First-principles data

r2SCAN+rVV10 predicts that C1 Cs1 Er6 I12 [R-3] has a hole mass (in the ab plane) of 6.2 m_e and a hole mass (along c) of 16 m_e.

r2SCAN+rVV10 shifted to the HSE06 gap predicts that Br3 Cl3 K1 Ta1 [R3m] has a refractive index at long wavelengths of 1.96, an electronic permittivity of 3.83, a refractive index at 589 nm of 2.08, a birefringence at long wavelengths of 0.009, a birefringence at 589 nm of 0.028 and a Abbe number of 8.1.

HSE predicts that Co1 Cu2 Gd1 O7 Ra2 [Pmmm] has a computed band gap of 1.67 eV.

r²SCAN predicts that Ca3 Cu7 Si4 [C2/m] has an interband ε2 (3 eV) of 11 and an interband ε2 (5 eV) of 6.3.

r2SCAN+rVV10 predicts that C14H10Ag2N2O9 [C2/c] has a density of 2.54 g/cm³.

r2SCAN+rVV10 gives Cd1 Mn1 Se2 [P3m1] a largest spin moment within a sphere of 4.28 μB.

r²SCAN gives La3Pd2ZnIn3 [P-62m] a colour CIELAB (L*) of 80, a colour CIELAB (a*) of -1, a colour CIELAB (b*) of 6 and a colour CIELAB (C*) of 6.

r²SCAN gives Ca2 Ge4 Ir3 Rh1 [P-4m2] an interband ε2 (0.5 eV) of 60, an interband ε2 (0.75 eV) of 54, an interband ε2 (1 eV) of 37, an interband ε2 (1.25 eV) of 30, an interband ε2 (1.5 eV) of 30 and an interband ε2 (2 eV) of 15.

r²SCAN gives La6CoSn2S14 [P3] a volume of 24.3 Å³/atom.

r²SCAN gives Sc4Ni3Ru [P4/mmm] a mean Bader charge (Sc) of 1.48 e, a mean Bader charge (Ni) of -1.42 e and a mean Bader charge (Ru) of -1.66 e.

r²SCAN gives Cu1 Ir1 O6 Zn2 [P2_1/c] a magnetic moment of 0.00 μB/atom.

r2SCAN+rVV10 gives Cr5 Fr1 Te8 [C2/m] a field gradient Vzz (Fr) of 18.3 ×10²¹ V/m² and a field gradient's asymmetry (Fr) of 0.45.

r2SCAN + SOC gives MnPt4 [I4/m] a magnetic anisotropy constant of 3.72 MJ/m³ and a magnetic anisotropy energy of 1.8 meV per magnetic atom.

r2SCAN+rVV10 gives Np1 S6 Sr2 Zr1 [P2_1/c] a volume of 24.7 Å³/atom.

r²SCAN gives YIr4Ga6 [P-6m2] an electrons per atom (filled shells, Y 4d) of 1.9, a band centre from the Fermi level (filled shells, Y 4d) of -2.78 eV, an electrons per atom (filled shells, Ir 5d) of 8.1, a band centre from the Fermi level (filled shells, Ir 5d) of -2.85 eV, an electrons per atom (filled shells, Ga 4s) of 1.1 and a band centre from the Fermi level (filled shells, Ga 4s) of -7.01 eV.

r2SCAN+rVV10 gives ZrTiSe4 [P2/m] an elastic constant (C44) of 12.5 GPa, an elastic constant (C55) of 12.5 GPa, an elastic constant (C66) of 47.2 GPa, an elastic constant (C15) of 3.6 GPa, an elastic constant (C25) of -3.5 GPa and an elastic constant (C35) of 0.1 GPa.

r²SCAN gives V2Fe2Co [Cmc21] a magnetisation of 0.59 T and a spin polarisation at Fermi level of 1 %.

HSE gives Ca3 Gd1 O12 Ti4 [Pm] a computed band gap of 0.00 eV.

HSE gives At1 La3 O7 [Cmcm] a computed least direct gap of 2.99 eV, a computed band gap with spin-orbit coupling of 2.02 eV and a computed least direct gap with spin-orbit coupling of 2.18 eV.

r²SCAN predicts that Ag1 Ge4 Pd2 [R-3m] has a nearest neighbours (Pd–Ge) of 2.52 Å and a nearest neighbours (Pd–Ag) of 2.74 Å.

r²SCAN gives FeCo5Pt6 [Immm] a magnetisation of 1.14 T and a spin polarisation at Fermi level of -60 %.

r2SCAN+rVV10 predicts that Ga1 Rh1 Se3 [P2_1/m] has a mean Bader basin volume (Ga) of 15.2 Å³, a mean Bader basin volume (Rh) of 15.6 Å³ and a mean Bader basin volume (Se) of 27.6 Å³.

HSE gives ordered CuIn0.5Ga0.5TeSe [C2] a computed band gap of 0.98 eV.

r²SCAN gives Al2 In1 Ir3 [P4/mmm] an electrons per atom (filled shells, Al 3p) of 2.1 and a band centre from the Fermi level (filled shells, Al 3p) of -5.05 eV.